With r²SCAN+D4, we obtain for the (0001) surface of AlSbTeO6 (space group P312) a surface energy γ of 0.75 J m⁻². With r²SCAN+rVV10, we obtain for tetragonal Al2SbAs(211) surface (space group I-42d, tetragonal) a surface energy γ of 0.94 J m⁻². With r2SCAN, we obtain for tetragonal RbCeSnSe4(101) surface (space group P4/nbm, tetragonal) a surface energy γ of 0.13 J m⁻². With r2SCAN, we obtain for the (010) surface of Co2MnSb (space group Cmcm) a surface energy γ of 0.44 J m⁻². With r²SCAN+rVV10, we obtain for hexagonal Pd2Te3S(0001) surface (space group P63/mmc, hexagonal) a surface energy γ of 0.36 J m⁻². With r²SCAN+rVV10, we obtain for monoclinic Ag2TiTe3(021) surface (space group C2/m, monoclinic) (remark: perhaps lowered by a distortion) a surface energy γ of 0.24 J m⁻². With r2SCAN, we obtain for tetragonal ZnTaReON3(110) surface (space group P-4m2, tetragonal) (remark: may be polar) a surface energy γ of 1.61 J m⁻². With r2SCAN, we obtain for tetragonal HfGaAlGe(114) surface (space group I-4m2, tetragonal) a surface energy γ of 1.06 J m⁻². Calculations on tetragonal Mg29Ga2Te32(100) surface (space group P-42m, tetragonal) with r²SCAN+rVV10 yield a surface energy γ of 0.72 J m⁻². Calculations on tetragonal LiInI2(211) surface (space group I-42d, tetragonal) with r²SCAN+rVV10 (remark: perhaps lowered by a distortion) yield a surface energy γ of 0.18 J m⁻². Calculations on the (110) surface of Gd3NTe3 (space group P21/c) with r²SCAN+rVV10 yield a surface energy γ of 0.75 J m⁻². Calculations on cubic Cr2Be3Si(111) surface (space group P4332, cubic) with r2SCAN yield a surface energy γ of 2.13 J m⁻². Calculations on hexagonal WMoSe3S(0001) surface (space group P-6m2, hexagonal) with r2SCAN yield a surface energy γ of 0.04 J m⁻². With r2SCAN, we obtain for the (11-22) surface of KBeP (space group P63/mmc) a surface energy γ of 0.59 J m⁻². Calculations on monoclinic KAgZnSiO4(010) surface (space group Pc, monoclinic) with r2SCAN yield a surface energy γ of 0.64 J m⁻². With r²SCAN+rVV10, we obtain for trigonal Ca3TeSeS(01-13) surface (space group P3m1, trigonal) a surface energy γ of 0.71 J m⁻².